Computed values

compound; space group; case; method; remark; highest phonon wavenumber at q = 0 (without LO–TO splitting) [cm-1]
TiMn2NbO8 (titanium manganese niobium oxide); #65; -; PET-OMat-S (machine-learned potential); "not the ground state; without LO-TO splitting"; 741
ordered Cd0.5Zn0.5S; #115; fixed CdZnSe2 cell; CHGNet 0.3.0 (machine-learned potential); without LO-TO splitting; 227